Simulation summary

According to PBEsol, a (10-10)-oriented film of ScZr8 (~7 Å slab cut parallel to the {11-20} planes of the hexagonal parent structure) has a unit cell dimension a of 3.120 Å, a unit cell dimension b of 8.594 Å, a mean NN distance of 2.928 Å and a thickness d from the bottommost to the topmost atom of 4.880 Å.
At the r2SCAN level, Ni-site Al (AlNi) in Ti2NiB2 (P4/mbm) (substitution level 1/8) shows a D(E) averaged from about 0.4 eV below to about 0.4 eV above E_F of 0.534 states/eV per atom.
At the HSE06 level, CuHg2GaTeS3 (Cm) (remark: doubtful: it includes the strain energy of another functional's geometry) shows a ΔH_mix relative to CuHg2GaS4 (I-42m) and CuHg2GaTe4 (I-42m) of 26.16 meV per atom.
At the PBEsol level, the Sc5BiSe4 (0 1 0) surface (Immm) (8.3-Å-thick slab) shows a D(E) averaged from about 0.2 eV below to about 0.2 eV above E_F of 0.537 states/eV per atom.
According to r2SCAN, the MnPdS2 (11-20) surface (R-3m) (7.8-Å-thick slab) has a D(E) averaged from about 0.2 eV below to about 0.2 eV above E_F of 0.445 states/eV per atom, an electron spin polarization in an energy window around E_F of 19.59 % and a maximum site-projected spin moment of 3.899 μB.
At the PBEsol level, Cu2ZrTe3 (C2/m) shows an average distance from Zr to its 9 nearest neighbors of 2.921 Å.
At the r2SCAN level, ZrAuGe2 (P4/nmm) shows a D(E) averaged from about 0.2 eV below to about 0.2 eV above E_F of 0.376 states/eV per atom.
At the r2SCAN level, Ti2Fe3Sb2 (R3m) shows a unit cell dimension a of 4.189 Å and a lattice constant c of 20.37 Å.
According to HSE06, MgH2OCl2 (Pnma) has a calculated largest spacing between adjacent energy levels near the Fermi level of 7.052 eV and a calculated HOMO-LUMO gap of 7.052 eV.
At the HSEsol level, P-site Se (SeP) (next to 3 Nb and 3 Ti) in TiNb3C2P2 (P3m1) (substitution level 1/8) shows a D(E) averaged from about 0.4 eV below to about 0.4 eV above E_F of 0.241 states/eV per atom.
According to LDA, La2PdGa (P4/mmm) (remark: doubtful: it includes the strain energy of another functional's geometry) has a formation energy from the elements of -0.58 eV per atom.
At the r2SCAN level, the (11-20) surface of Sc4Pt2AuAg (R-3m) (4.7 Å film) shows a workfunction of 3.53 eV.
At the r2SCAN+SOC level, the Ta2MoGa (1 1 0) surface (P4/mmm) (4.7-Å-thick slab) shows a workfunction of 4.91 eV.
According to r2SCAN+rVV10, the WAs (1 1 0) surface (I41md) (3.5-Å-thick slab) has a workfunction of 4.58 eV.
According to HISS, the Y5RhAu4 (1 1 0) surface (P4/mmm) (9.9-Å-thick slab) (remark: doubtful) has a D(E) averaged from about 0.2 eV below to about 0.2 eV above E_F of 0.565 states/eV per atom.
According to HSE06, Y2Re3NiSi4 (P-4m2) has a calculated E_g of 0.00 eV.